DFT results

- CoCl3, neutral Cl-on-Co antisite (ClCo) in a sheet, 32-atom cell: DFT (PBEsol) ionization energy 6.5 eV
- Ta2W2MoS10, ultrathin sheet: DFT (r2SCAN) ionization energy 5.9 eV
- monoclinic NaMn3O6(010) surface (C2/m), 4.2 Å film: PBEsol+SOC ionization energy 5.2 eV
- monoclinic Ba2Sn3O8(110) surface (C2/m), 11.4 Å film: optPBE-vdW ionization energy 5.1 eV
- SrYAuSe3, (010)-oriented slab, about 8 Å thick (on the ordered crystal's own axes), with S for the outermost Se: rev-vdW-DF2 ionization energy 5.7 eV
- BaSrSi (F-43m), (110) surface, 10.9 Å film: MS-B86bl ionization energy 2.4 eV
- monoclinic PtTeSe4 (C2/m), ultrathin sheet, 2 layers: rVV10 ionization energy 5.2 eV
- SrAuAs (P-6m2), (11-20) surface, 4.4 Å film: r2SCAN+SOC ionization energy 3.5 eV
- tetragonal MgSO4(110) surface (I4_1/amd), 4.7 Å film: hybrid DFT (HSE06) ionization energy 9.2 eV
- monoclinic AuI (C2/m), ultrathin sheet, 1 layer: HSE06+D3(BJ) ionization energy 5.6 eV
- orthorhombic Ag3BrI2(010) surface (Imm2), 20.2 Å film: DFT (PBEsol) ionization energy 5.7 eV
- MgZn2O3 (P-3m1), (10-10) surface, 5.2 Å film: r2SCAN+D3(BJ) ionization energy 5.1 eV
- antifluorite Mg2Si(111) surface, 11.0 Å film: HSE06@PBE ionization energy 3.6 eV
- tetragonal ThAsS(100) surface (P4/nmm), 7.9 Å film: r2SCAN+SOC ionization energy 4.6 eV
- NaGaO2, (010) film, about 7 Å thick: hybrid DFT (HSE06) ionization energy 6.9 eV
- BeGeN2, (110)-oriented slab, about 7 Å thick (on the ordered crystal's own axes): DFT (r2SCAN) ionization energy 6.1 eV